{"compound": "rubidium lithium cobalt chloride (RbLiCoCl4)", "space_group": "P21/m", "method": "r²SCAN+U+rVV10 shifted to the HSE06 gap", "refractive index at long wavelengths": 1.67, "electronic permittivity": 2.79, "refractive index at 589 nm": 1.69, "birefringence at long wavelengths": 0.025, "birefringence at 589 nm": 0.026, "Abbe number": 42}
{"compound": "Li2CuP2O7", "space_group": "C2/c", "method": "r²SCAN shifted to the HSE06 gap", "refractive index at long wavelengths": 1.57, "electronic permittivity": 2.45, "refractive index at 589 nm": 1.58, "birefringence at long wavelengths": 0.014, "birefringence at 589 nm": 0.014, "Abbe number": 50}